Within r2SCAN+rVV10, a tetragonal P4mm PbZr0.5Ti0.5O3(001) slab between two TiN(001) contacts held at the same potential (17 cation planes thick, ending in (Zr,Ti)O2, ordered alloy, rock-salt TiN strained to fit the film, abrupt single-domain model, at the interface that the polarization points away from) (remark: not checked against measurements; the electrode is strained by up to 5.5%) is found to have an areal density of Zr(film)–Ti(electrode) contacts of 12.6 per nm², a shortest distance from a film zirconium atom to an electrode titanium atom of 3.12 Å and an average Zr(film)–Ti(electrode) bond length of 3.12 Å.